Calculated properties

PdSnSe<sub>3</sub> (palladium tin selenide) (C2/m, No. 12) by r²SCAN+rVV10 -> 46 component of the elastic stiffness tensor in Voigt notation 0.6 GPa
LaRh2Sb (R-3m) by DFT (r2SCAN) -> 11 component of the elastic stiffness tensor in Voigt notation 167 GPa, 12 component of the elastic stiffness tensor in Voigt notation 75.4 GPa, 13 component of the elastic stiffness tensor in Voigt notation 71.0 GPa, 33 component of the elastic stiffness tensor in Voigt notation 112 GPa, 44 component of the elastic stiffness tensor in Voigt notation 15.7 GPa, 14 component of the elastic stiffness tensor in Voigt notation -8.3 GPa
SrCaMgSbAs (Cmc2<sub>1</sub>, No. 36) by r²SCAN+rVV10 -> 44 component of the elastic stiffness tensor in Voigt notation 18.2 GPa, 55 component of the elastic stiffness tensor in Voigt notation 37.0 GPa, 66 component of the elastic stiffness tensor in Voigt notation 27.0 GPa
Ca<sub>2</sub>Cu<sub>2</sub>Si (calcium copper silicide) (C2/c, No. 15) by DFT (r2SCAN) -> 11 component of the elastic stiffness tensor in Voigt notation 105 GPa, 12 component of the elastic stiffness tensor in Voigt notation 34.6 GPa, 13 component of the elastic stiffness tensor in Voigt notation 52.6 GPa, 22 component of the elastic stiffness tensor in Voigt notation 99.9 GPa, 23 component of the elastic stiffness tensor in Voigt notation 39.5 GPa, 33 component of the elastic stiffness tensor in Voigt notation 101 GPa
Ag<sub>2</sub>HgGeTeS<sub>3</sub> (Cm, No. 8) by r²SCAN+rVV10 -> 46 component of the elastic stiffness tensor in Voigt notation -0.7 GPa
Sr<sub>2</sub>BiInO<sub>6</sub> (strontium bismuth indium oxide) (P2<sub>1</sub>/c, No. 14) by DFT (r2SCAN) -> 11 component of the elastic stiffness tensor in Voigt notation 211 GPa, 12 component of the elastic stiffness tensor in Voigt notation 100 GPa, 13 component of the elastic stiffness tensor in Voigt notation 94.5 GPa, 22 component of the elastic stiffness tensor in Voigt notation 213 GPa, 23 component of the elastic stiffness tensor in Voigt notation 86.5 GPa, 33 component of the elastic stiffness tensor in Voigt notation 223 GPa
FeNiPd<sub>4</sub> intermetallic (C2/m, No. 12) by DFT (r2SCAN) -> 46 component of the elastic stiffness tensor in Voigt notation 16.9 GPa
PdB<sub>2</sub>S<sub>4</sub>O<sub>16</sub> (P-1, No. 2) by r²SCAN+rVV10 -> 24 component of the elastic stiffness tensor in Voigt notation -24.8 GPa, 25 component of the elastic stiffness tensor in Voigt notation 10.7 GPa, 26 component of the elastic stiffness tensor in Voigt notation -15.6 GPa, 34 component of the elastic stiffness tensor in Voigt notation -9.0 GPa, 35 component of the elastic stiffness tensor in Voigt notation 10.3 GPa, 36 component of the elastic stiffness tensor in Voigt notation -4.2 GPa
NbVW4 (P4/mmm) by DFT (r2SCAN) -> 11 component of the elastic stiffness tensor in Voigt notation 476 GPa, 12 component of the elastic stiffness tensor in Voigt notation 171 GPa, 13 component of the elastic stiffness tensor in Voigt notation 176 GPa, 33 component of the elastic stiffness tensor in Voigt notation 464 GPa, 44 component of the elastic stiffness tensor in Voigt notation 102 GPa, 66 component of the elastic stiffness tensor in Voigt notation 106 GPa
Ba<sub>2</sub>RuO<sub>5</sub> (barium ruthenium oxide) (I4mm, No. 107) by DFT (r2SCAN) -> 11 component of the elastic stiffness tensor in Voigt notation 107 GPa, 12 component of the elastic stiffness tensor in Voigt notation 46.0 GPa, 13 component of the elastic stiffness tensor in Voigt notation 31.7 GPa, 33 component of the elastic stiffness tensor in Voigt notation 73.4 GPa, 44 component of the elastic stiffness tensor in Voigt notation 17.2 GPa, 66 component of the elastic stiffness tensor in Voigt notation 21.3 GPa
Cr<sub>2</sub>AsO<sub>6</sub> (P4<sub>2</sub>/mnm, No. 136) by r²SCAN+U -> 11 component of the elastic stiffness tensor in Voigt notation 329 GPa, 12 component of the elastic stiffness tensor in Voigt notation 206 GPa, 13 component of the elastic stiffness tensor in Voigt notation 155 GPa, 33 component of the elastic stiffness tensor in Voigt notation 535 GPa, 44 component of the elastic stiffness tensor in Voigt notation 133 GPa, 66 component of the elastic stiffness tensor in Voigt notation 232 GPa
ZrSnSe<sub>2</sub>S<sub>2</sub> (Pmn2<sub>1</sub>, No. 31) by r²SCAN+rVV10 -> 11 component of the elastic stiffness tensor in Voigt notation 135 GPa, 12 component of the elastic stiffness tensor in Voigt notation 25.5 GPa, 13 component of the elastic stiffness tensor in Voigt notation 11.0 GPa, 22 component of the elastic stiffness tensor in Voigt notation 96.8 GPa, 23 component of the elastic stiffness tensor in Voigt notation 12.2 GPa, 33 component of the elastic stiffness tensor in Voigt notation 29.5 GPa
Er<sub>2</sub>Mo<sub>2</sub>C<sub>3</sub> (erbium molybdenum carbide) (C2/m, No. 12) by DFT (r2SCAN) -> 46 component of the elastic stiffness tensor in Voigt notation 10.7 GPa
PtGaS (platinum gallium sulfide) (P2<sub>1</sub>, No. 4) by DFT (r2SCAN) -> 46 component of the elastic stiffness tensor in Voigt notation -12.6 GPa
CuSeO<sub>3</sub> (P-1, No. 2) by DFT (r2SCAN) -> 24 component of the elastic stiffness tensor in Voigt notation -5.6 GPa, 25 component of the elastic stiffness tensor in Voigt notation 1.3 GPa, 26 component of the elastic stiffness tensor in Voigt notation 3.3 GPa, 34 component of the elastic stiffness tensor in Voigt notation 3.3 GPa, 35 component of the elastic stiffness tensor in Voigt notation 4.1 GPa, 36 component of the elastic stiffness tensor in Voigt notation 9.2 GPa
Ba<sub>2</sub>ScCl<sub>7</sub> (barium scandium chloride) (P2<sub>1</sub>, No. 4) by r²SCAN+rVV10 -> 11 component of the elastic stiffness tensor in Voigt notation 49.9 GPa, 12 component of the elastic stiffness tensor in Voigt notation 21.0 GPa, 13 component of the elastic stiffness tensor in Voigt notation 19.3 GPa, 22 component of the elastic stiffness tensor in Voigt notation 53.1 GPa, 23 component of the elastic stiffness tensor in Voigt notation 22.4 GPa, 33 component of the elastic stiffness tensor in Voigt notation 35.8 GPa
Nb2Co3Rh3 (Pmmm) by DFT (r2SCAN) -> 11 component of the elastic stiffness tensor in Voigt notation 360 GPa, 12 component of the elastic stiffness tensor in Voigt notation 198 GPa, 13 component of the elastic stiffness tensor in Voigt notation 180 GPa, 22 component of the elastic stiffness tensor in Voigt notation 336 GPa, 23 component of the elastic stiffness tensor in Voigt notation 179 GPa, 33 component of the elastic stiffness tensor in Voigt notation 241 GPa
Sr<sub>3</sub>ZnSn<sub>3</sub> intermetallic (C2/m, No. 12) by DFT (r2SCAN) -> 46 component of the elastic stiffness tensor in Voigt notation 0.3 GPa
Ca<sub>2</sub>MgAg<sub>5</sub> intermetallic (I4/mmm, No. 139) by DFT (r2SCAN) -> 11 component of the elastic stiffness tensor in Voigt notation 105 GPa, 12 component of the elastic stiffness tensor in Voigt notation 17.1 GPa, 13 component of the elastic stiffness tensor in Voigt notation 44.7 GPa, 33 component of the elastic stiffness tensor in Voigt notation 84.1 GPa, 44 component of the elastic stiffness tensor in Voigt notation 33.1 GPa, 66 component of the elastic stiffness tensor in Voigt notation 6.4 GPa
ZnGa<sub>2</sub>Te<sub>2</sub>Se<sub>2</sub> (C2, No. 5) by r²SCAN+rVV10 -> 46 component of the elastic stiffness tensor in Voigt notation 0.1 GPa
Mg2Ni3Si (R-3m) by DFT (r2SCAN) -> 11 component of the elastic stiffness tensor in Voigt notation 254 GPa, 12 component of the elastic stiffness tensor in Voigt notation 70.3 GPa, 13 component of the elastic stiffness tensor in Voigt notation 81.9 GPa, 33 component of the elastic stiffness tensor in Voigt notation 287 GPa, 44 component of the elastic stiffness tensor in Voigt notation 71.7 GPa, 14 component of the elastic stiffness tensor in Voigt notation 12.7 GPa
Nb<sub>9</sub>WO<sub>25</sub> (niobium tungsten oxide) (C2, No. 5) by r²SCAN+U -> 11 component of the elastic stiffness tensor in Voigt notation 279 GPa, 12 component of the elastic stiffness tensor in Voigt notation 119 GPa, 13 component of the elastic stiffness tensor in Voigt notation 64.5 GPa, 22 component of the elastic stiffness tensor in Voigt notation 306 GPa, 23 component of the elastic stiffness tensor in Voigt notation 119 GPa, 33 component of the elastic stiffness tensor in Voigt notation 280 GPa
Cu3NbSe3S (R3m) by DFT (r2SCAN) -> 11 component of the elastic stiffness tensor in Voigt notation 75.4 GPa, 12 component of the elastic stiffness tensor in Voigt notation 22.3 GPa, 13 component of the elastic stiffness tensor in Voigt notation 25.0 GPa, 33 component of the elastic stiffness tensor in Voigt notation 63.8 GPa, 44 component of the elastic stiffness tensor in Voigt notation 29.6 GPa, 14 component of the elastic stiffness tensor in Voigt notation 7.2 GPa
Y2AuSn (P21/m) by DFT (r2SCAN) -> 46 component of the elastic stiffness tensor in Voigt notation -3.3 GPa